Ta3Nb3Ru2 (Immm) / r2SCAN / average atomic basin volume of tantalum from Bader analysis: 16.6 Å3 / average atomic basin volume of niobium from Bader analysis: 15.4 Å3 / average atomic basin volume of ruthenium from Bader analysis: 19.3 Å3
NaTi2Cl6 (C2/m) / r2SCAN+U / elastic stiffness constant C46: 2.1 GPa